{"compound": "Gd6Mg23C", "space_group": "Fm-3m, no. 225", "method": "DFT-r2SCAN", "maximum sphere-projected spin moment [μ_B]": 7.11, "energy of the lowest competing magnetic order relative to the lowest altermagnetic order [meV per magnetic atom]": -50}